Q: What does PET-OMat-S (machine-learned potential) give for Sn₅SSe₂Te₂ (R-3m, no. 166)?
A: The lowest zone-centre optic mode frequency (negative when imaginary) is -47.25 cm-1.

Task: estimate the DFT (r2SCAN) result for Mg2SnGeN4 (Pmn21) (-1% uniaxial strain along [100]).
Answer: lowest zone-centre optic mode frequency (negative when imaginary) 105.8 cm-1, average high-frequency dielectric constant 5.092 and orientationally averaged refractive index in the long-wavelength limit 2.256

Task: estimate the SevenNet-l3i5 (machine-learned potential) result for CoNi3Pd2 (P2/m).
Answer: lowest zone-centre optic mode frequency (negative when imaginary) 66.22 cm-1

Task: estimate the PET-OMat-S (machine-learned potential) result for CoPS (Pmn2₁, no. 31).
Answer: lowest zone-centre optic mode frequency (negative when imaginary) 190.9 cm-1

Task: estimate the DFT (r2SCAN) result for NiCu₂W (I4/mmm, no. 139).
Answer: lowest zone-centre optic mode frequency (negative when imaginary) 154.6 cm-1

Task: estimate the DFT (r2SCAN) result for PdPt2Bi2 (R-3m).
Answer: lowest zone-centre optic mode frequency (negative when imaginary) 75.42 cm-1

Task: estimate the DFT (PBEsol) result for ZnFeY₂C (P4/mmm, no. 123) (+3.6% uniaxial strain along [110]).
Answer: lowest zone-centre optic mode frequency (negative when imaginary) 32.59 cm-1

Task: estimate the MACE-MPA-0 (machine-learned potential) result for Lu₂RbCsO₄ (P-6m2, no. 187).
Answer: lowest zone-centre optic mode frequency (negative when imaginary) 38.86 cm-1

Q: What does DFT (r2SCAN) give for WN₂ (P-6m2, no. 187) (+2.4% biaxial strain in the (10-10) plane, other dimensions held)?
A: The lowest zone-centre optic mode frequency (negative when imaginary) is 520.4 cm-1, the average high-frequency dielectric constant is 14.01 and the orientationally averaged refractive index in the long-wavelength limit is 3.742.

Task: estimate the DFT (r2SCAN) result for Mg₅SSeTe₃ (R3m, no. 160) (+0.8% uniaxial strain along [0001]).
Answer: lowest zone-centre optic mode frequency (negative when imaginary) 29.52 cm-1, average high-frequency dielectric constant 4.667, orientationally averaged refractive index in the long-wavelength limit 2.160 and birefringence Δn (n_e − n_o) -0.007

Task: estimate the PET-OMAD-S (machine-learned potential) result for CrTi₂ (Cmcm, no. 63) (at 8 GPa).
Answer: lowest zone-centre optic mode frequency (negative when imaginary) 127.1 cm-1

Q: What does MACE-MPA-0 (machine-learned potential) give for InCdYO₄ (R3m, no. 160)?
A: The lowest zone-centre optic mode frequency (negative when imaginary) is 52.33 cm-1.

Task: estimate the HISS result for gamma′-AlNi₃ (Pm-3m, no. 221) (+3.6% biaxial strain in the (110) plane).
Answer: lowest zone-centre optic mode frequency (negative when imaginary) 195.1 cm-1

Task: estimate the HSE03 result for CdMgSeS (Pmm2, no. 25) (-2.25% biaxial strain in the (001) plane).
Answer: lowest zone-centre optic mode frequency (negative when imaginary) 29.22 cm-1

Task: estimate the DFT (r2SCAN) result for AlBAs2 (P-4m2) (-3% biaxial strain in the (100) plane).
Answer: lowest zone-centre optic mode frequency (negative when imaginary) 74.95 cm-1, directionally averaged lattice thermal conductivity κ_L at 300 K 49.23 W m⁻¹ K⁻¹, lattice contribution to the thermal conductivity normal to the c axis at 300 K 59.31 W m⁻¹ K⁻¹, lattice thermal conductivity parallel to c (300 K) 29.07 W m⁻¹ K⁻¹ and directionally averaged lattice thermal conductivity at 300 K without isotope scattering 50.06 W m⁻¹ K⁻¹

Q: What does r2SCAN+D3(BJ) give for CdSrAsI (R-3m, no. 166)?
A: The lowest zone-centre optic mode frequency (negative when imaginary) is 28.80 cm-1.

Q: What does SOGGA give for InMg₇ (Fm-3m, no. 225)?
A: The lowest zone-centre optic mode frequency (negative when imaginary) is 90.26 cm-1.

Q: What does DFT (r2SCAN) give for CoRhMo₂ (Pmmm, no. 47) (+1.2% uniaxial strain along [001])?
A: The lowest zone-centre optic mode frequency (negative when imaginary) is 132.1 cm-1.

Task: estimate the rev-vdW-DF2 result for Rb2Pd3Se4 (Fmmm).
Answer: lowest zone-centre optic mode frequency (negative when imaginary) 54.99 cm-1

Task: estimate the DFT (LDA) result for Cu3Au-type InPt₃.
Answer: lowest zone-centre optic mode frequency (negative when imaginary) 108.0 cm-1

Task: estimate the r2SCAN+D3(BJ) result for MgHg2Cl6 (C2/m).
Answer: lowest zone-centre optic mode frequency (negative when imaginary) 20.57 cm-1

Q: What does DFT (LDA) give for AlInB₂P₄ (Pmm2, no. 25) (at 5 GPa)?
A: The lowest zone-centre optic mode frequency (negative when imaginary) is 73.07 cm-1.

Q: What does DFT (PBEsol) give for Al4NAs3 (Amm2)?
A: The lowest zone-centre optic mode frequency (negative when imaginary) is 61.33 cm-1.

Task: estimate the hybrid DFT (HSE06) result for MnCaF₆ (R-3, no. 148) (+1.5% biaxial strain in the (0001) plane, other dimensions held).
Answer: lowest zone-centre optic mode frequency (negative when imaginary) 43.02 cm-1